{"formula": "tetragonal BNi2", "sg": "#140", "xc": "r²SCAN", "closest B–B contact distance [Å]": 2.11, "first-neighbor distance r(Ni–B) [Å]": 2.11}
{"formula": "monoclinic Ge2K6O7", "sg": "#14", "xc": "r²SCAN", "first-neighbor distance r(Ge–O) [Å]": 1.74, "first-neighbor distance r(K–O) [Å]": 2.60}
{"formula": "cubic Cl3CsSr", "xc": "r2SCAN+rVV10", "first-neighbor distance r(Sr–Cl) [Å]": 2.81, "first-neighbor distance r(Cs–Cl) [Å]": 3.98}
{"formula": "monoclinic BaO13S4", "sg": "#15", "xc": "r²SCAN", "first-neighbor distance r(S–O) [Å]": 1.43, "first-neighbor distance r(Ba–O) [Å]": 2.76}